First-principles data

crystal & system & theory & remark & result \\
\hline
P in the symmetric tilt Σ3(112)/[1$\bar{1}$0] GB of fcc Rh & energetically preferred interstitial position, 0.71 nm² of boundary area per solute atom & r2SCAN & this method missed its lab check & energy change on moving the solute from a substitutional site in bulk Rh to the segregation site -1.41 eV \\
Ni at the Rh(111)/β-Si$_3$N$_4$(0001) coincidence interface & 1 solute per 1.56 nm², 25:3 surface unit cell match, twist angle 30°, Si$_3$N$_4$ strain 2% and 2% & r2SCAN & not checked against measurements; an idealized interface, with no sites tried inside the Si3N4 & min E$_{seg}$ vs. substitutional solute in bulk Rh (E$_{seg}$ < 0: segregation favored) -0.33 eV \\